Calculated properties

Within rev-vdW-DF2, the CH₂CNH–NiSi(010) adsorption system (nickel/silicon surface termination, Miller indices in the b < a < c setting) is found to have a vibrational zero-point energy change accompanying adsorption of 0.1 eV, a net Bader charge of the adsorbate of -1.39 e, an adsorption-induced work function change at a coverage of one adsorbate per 1.16 nm² of -0.44 eV and a largest harmonic frequency of the adsorbed species of 3407 1/cm. Within rev-vdW-DF2, Al(CH3CH(CH2)CH3)2(iPr-amd) adsorbed on Al/Cu-terminated θ-CuAl2(101) (iPr-amd: N,N'-diisopropylacetamidinate) is found to have a vibrational zero-point energy change accompanying adsorption of 0.02 eV, a net Bader charge of the adsorbate of -0.46 e, an adsorption-induced work function change at a coverage of one adsorbate per 1.88 nm² of -0.79 eV and a largest harmonic frequency of the adsorbed species of 3095 1/cm. AlHCl₂ adsorbed on Al/Cu-terminated η2-CuAl(001) (axes b < c < a) was studied in rev-vdW-DF2, where its vibrational zero-point energy change accompanying adsorption equals 0.02 eV, its net Bader charge of the adsorbate equals -0.42 e, its adsorption-induced work function change at a coverage of one adsorbate per 1.23 nm² equals 0.41 eV and its largest harmonic frequency of the adsorbed species equals 1875 1/cm. SiH₂I₂ adsorbed on the (010) surface of ScSi with mixed Sc/Si termination (lattice parameters c < a < b) was studied in rev-vdW-DF2 (remark: an adsorbate has partly split; some starts fell apart, so it may be short-lived), where its vibrational zero-point energy change accompanying adsorption equals -0.04 eV, its net Bader charge of the adsorbate equals -1.39 e, its adsorption-induced work function change at a coverage of one adsorbate per 1.16 nm² equals 1.32 eV and its largest harmonic frequency of the adsorbed species equals 1675 1/cm.